Within r2SCAN (Freysoldt), 3-fold coordinated V<sub>O</sub> with neighboring La and Sr in HfO<sub>2</sub> for Δμ(O) = −2 eV is found to have a trap depth of the first electron of 0.803 eV, a first-electron lattice relaxation energy E<sub>rel</sub> of 0.818 eV and a binding energy of 3.19 eV.